At the PBEsol level, randomly placed Ru atoms on Al sites in intermetallic Ru<sub>2</sub>Al<sub>3</sub> [I4/mmm] (6.0 per 100 lattice sites, i.e. 10% of the Al sublattice, ferromagnetic initialization) (remark: some moments ended antiparallel, which may not be the lowest order) shows a mean size of an atom's magnetic moment of 0.02 μB and a largest size of an atom's magnetic moment of 1.24 μB.

According to r2SCAN on PBEsol geometries, randomly placed Mo atoms on Cu sites in Cu [Fm-3m] (12.0 defects per 100 lattice sites, initialized ferromagnetically) (remark: this functional tends to overestimate metals' moments; relaxed without spin) has a mean size of an atom's magnetic moment of 0.01 μB and a largest size of an atom's magnetic moment of 0.54 μB.

According to PBEsol, the amorphous phase of Co<sub>35</sub>Ta<sub>65</sub> (melt-quenched, collinear ferromagnetic initialisation) (remark: a learned potential made the glass) has a mean size of an atom's magnetic moment of 0.00 μB and a largest size of an atom's magnetic moment of 0.03 μB.

According to PBEsol, amorphous Co50Ti50 (melt-quenched, begun with parallel moments) (remark: a learned potential made the glass) has a mean size of an atom's magnetic moment of 0.00 μB and a largest size of an atom's magnetic moment of 0.16 μB.

At the LDA on PBEsol geometries level, randomly placed Cr atoms on Mo sites in Mo [Im-3m] (6.0 defects per 100 lattice sites, initialized ferromagnetically) shows a mean size of an atom's magnetic moment of 0.00 μB and a largest size of an atom's magnetic moment of 0.00 μB.